DFT (r2SCAN) run on Pt4NbW3 in #139 (remark: doubtful) finished: density of states within about 0.2 eV of the Fermi level = 0.650 states/eV per atom
MACE-MPA-0 (machine-learned potential) run on TiNbRu3Al in #38 finished: shear modulus (Hill average) = 113.5 GPa, Young's modulus (Hill average) = 295.7 GPa, Poisson's ratio (Hill average) = 0.302, longitudinal speed of sound in a polycrystal = 6.733 km/s, transverse speed of sound in a polycrystal = 3.585 km/s, elastic Debye temperature = 486.2 K
HISS+SOC run on PtPd2 in #164 finished: volume = 15 Å³/atom
PBEsol+D3(BJ) run on BiSF in #156 (remark: doubtful: it relaxed to a cell whose proportions differ from the given one's by over 8%) finished: volume = 19 Å³/atom